Calculated properties

[transition-state theory on RPBE with r2SCAN+rVV10's prefactor] single titanium adatom on copper (110) subjected to 1.5% in-plane biaxial compression (remark: not checked against measurements; only a scale, as the barrier is under 3 kT): hop frequency per pathway in the easiest direction at 400 °C = 1.9e+11 s⁻¹
[transition-state theory on HSE06//r2SCAN+rVV10 with r2SCAN+rVV10's prefactor] a single Ag adatom on bare Si(100), with buckled dimers (p(2×2)) (remark: the same calculation in r2SCAN+rVV10 missed its lab check on barriers): hop frequency per pathway in the easiest direction at 25 °C = 1.3e+07 s⁻¹, hop frequency per pathway in the easiest direction at 100 °C = 1.8e+08 s⁻¹, hop frequency per pathway in the easiest direction at 250 °C = 3.4e+09 s⁻¹, hop frequency per pathway in the easiest direction at 400 °C = 1.8e+10 s⁻¹
[transition-state theory on r2SCAN+rVV10 with rev-vdW-DF2's prefactor] isolated Ag adatom on the bare RuAl(110) surface (remark: this method missed its lab check on barriers; the program warned about an electronic state; the slab's magnetism may be an artefact): hop frequency per pathway in the easiest direction at 25 °C = 1.2e+08 s⁻¹, hop frequency per pathway in the easiest direction at 100 °C = 6.8e+08 s⁻¹, hop frequency per pathway in the easiest direction at 250 °C = 5e+09 s⁻¹, hop frequency per pathway in the easiest direction at 400 °C = 1.5e+10 s⁻¹
[transition-state theory on RPBE with rev-vdW-DF2's prefactor] isolated Hf adatom on the clean, Ti-terminated TiN(111) surface (remark: the same calculation in r2SCAN+rVV10 missed its lab check on barriers; the program warned about an electronic state; the slab's magnetism may be an artefact; only a scale, as the barrier is under 3 kT): hop frequency per pathway in the easiest direction at 400 °C = 9.1e+10 s⁻¹
[transition-state theory on RPBE with r2SCAN+rVV10's prefactor] a single B adatom on bare ZrN(100) (remark: the same calculation in r2SCAN+rVV10 missed its lab check on barriers; the program warned about an electronic state): hop frequency per pathway in the easiest direction at 25 °C = 7.5e-23 s⁻¹, hop frequency per pathway in the easiest direction at 100 °C = 8.5e-16 s⁻¹, hop frequency per pathway in the easiest direction at 250 °C = 9.6e-08 s⁻¹, hop frequency per pathway in the easiest direction at 400 °C = 0.0029 s⁻¹
[transition-state theory on HSE06//r2SCAN+rVV10] single Ge adatom on Ge(100)-(2×1), with one H on each dimer atom (remark: the same calculation in r2SCAN+rVV10 missed its lab check on barriers; the prefactor is assumed, and may be tenfold off): hop frequency per pathway in the easiest direction at 25 °C = 1.1e-06 s⁻¹, hop frequency per pathway in the easiest direction at 100 °C = 0.0082 s⁻¹, hop frequency per pathway in the easiest direction at 250 °C = 230 s⁻¹, hop frequency per pathway in the easiest direction at 400 °C = 70000 s⁻¹
[transition-state theory on r2SCAN+rVV10] Ru/Pt(111) (single Ru adatom, 0.25 ML C) (remark: not checked against measurements; the search for paths was incomplete; a lower route may have been missed; the program warned about an electronic state; the added element's arrangement is assumed): hop frequency per pathway in the easiest direction at 25 °C = 3e-08 s⁻¹, hop frequency per pathway in the easiest direction at 100 °C = 0.00038 s⁻¹, hop frequency per pathway in the easiest direction at 250 °C = 17 s⁻¹, hop frequency per pathway in the easiest direction at 400 °C = 6800 s⁻¹
[transition-state theory on r2SCAN+rVV10 with PBEsol's prefactor] Co adatom on Zr(0001) (remark: this method missed its lab check on barriers; the adatom is metastable, as it's lower once it enters or rearranges the surface; functionals disagree on its spin; the slab's magnetism may be an artefact; only a scale, as the barrier is under 3 kT): hop frequency per pathway in the easiest direction at 400 °C = 2.5e+11 s⁻¹
[transition-state theory on r2SCAN+rVV10 with rev-vdW-DF2's prefactor] lone rhodium adatom on otherwise adsorbate-free β-Mo2N(001) (remark: this method missed its lab check on barriers; the slab's magnetism may be an artefact): hop frequency per pathway in the easiest direction at 25 °C = 1.6e-05 s⁻¹, hop frequency per pathway in the easiest direction at 100 °C = 0.040 s⁻¹, hop frequency per pathway in the easiest direction at 250 °C = 290 s⁻¹, hop frequency per pathway in the easiest direction at 400 °C = 40000 s⁻¹
[transition-state theory on RPBE with rev-vdW-DF2's prefactor] single Re atom adsorbed on the bare (001) surface of W2N in the tetragonal β-Mo2N structure (remark: the same calculation in r2SCAN+rVV10 missed its lab check on barriers; the adatom is only metastable, as it can enter the surface; the adatom is metastable, as it's lower once it enters or rearranges the surface; functionals disagree on its spin; the surface is metastable, as it has a lower form): hop frequency per pathway in the easiest direction at 25 °C = 6.7e-11 s⁻¹, hop frequency per pathway in the easiest direction at 100 °C = 2e-06 s⁻¹, hop frequency per pathway in the easiest direction at 250 °C = 0.26 s⁻¹, hop frequency per pathway in the easiest direction at 400 °C = 180 s⁻¹
[transition-state theory on HSE06//r2SCAN+rVV10 with r2SCAN+rVV10's prefactor] lone sulfur adatom on monolayer WSe2 (remark: the same calculation in r2SCAN+rVV10 missed its lab check on barriers; assumes that the spin changes freely along the path): hop frequency per pathway in the easiest direction at 25 °C = 9.5e-08 s⁻¹, hop frequency per pathway in the easiest direction at 100 °C = 0.0011 s⁻¹, hop frequency per pathway in the easiest direction at 250 °C = 46 s⁻¹, hop frequency per pathway in the easiest direction at 400 °C = 17000 s⁻¹
[transition-state theory on PBEsol with r2SCAN+rVV10's prefactor] single Co adatom on Au-substituted Ta(110) (Au in 1/4 of the top layer) (remark: not checked against measurements; the added element's arrangement is assumed): hop frequency per pathway in the easiest direction at 25 °C = 7e-05 s⁻¹, hop frequency per pathway in the easiest direction at 100 °C = 0.16 s⁻¹, hop frequency per pathway in the easiest direction at 250 °C = 1100 s⁻¹, hop frequency per pathway in the easiest direction at 400 °C = 150000 s⁻¹
[transition-state theory on RPBE with r2SCAN+rVV10's prefactor] a single Mg adatom on Rh(100) (remark: the same calculation in r2SCAN+rVV10 missed its lab check on barriers): hop frequency per pathway in the easiest direction at 25 °C = 23000 s⁻¹, hop frequency per pathway in the easiest direction at 100 °C = 1.1e+06 s⁻¹, hop frequency per pathway in the easiest direction at 250 °C = 8.7e+07 s⁻¹, hop frequency per pathway in the easiest direction at 400 °C = 9.9e+08 s⁻¹
[transition-state theory on HSE06//r2SCAN+rVV10 with r2SCAN+rVV10's prefactor] individual Au adatom on a bare (-111)-oriented monoclinic ZrO2 substrate (remark: the same calculation in r2SCAN+rVV10 missed its lab check on barriers): hop frequency per pathway in the easiest direction at 25 °C = 6.4e+07 s⁻¹, hop frequency per pathway in the easiest direction at 100 °C = 5.1e+08 s⁻¹, hop frequency per pathway in the easiest direction at 250 °C = 5.4e+09 s⁻¹, hop frequency per pathway in the easiest direction at 400 °C = 2e+10 s⁻¹
[transition-state theory on r2SCAN+rVV10] isolated Ni adatom on the bare TiC(100) surface (remark: this method missed its lab check on barriers): hop frequency per pathway in the easiest direction at 25 °C = 1e+10 s⁻¹, hop frequency per pathway in the easiest direction at 100 °C = 3.4e+10 s⁻¹, hop frequency per pathway in the easiest direction at 250 °C = 1.4e+11 s⁻¹
[transition-state theory on RPBE with PBEsol's prefactor] a single Sb adatom on Ru(10-10) (remark: the same calculation in r2SCAN+rVV10 missed its lab check on barriers; the program warned about an electronic state; the slab's magnetism may be an artefact; the prefactor is assumed, and may be tenfold off): hop frequency per pathway in the easiest direction at 25 °C = 1.3e+06 s⁻¹, hop frequency per pathway in the easiest direction at 100 °C = 2.3e+07 s⁻¹, hop frequency per pathway in the easiest direction at 250 °C = 6e+08 s⁻¹, hop frequency per pathway in the easiest direction at 400 °C = 3.7e+09 s⁻¹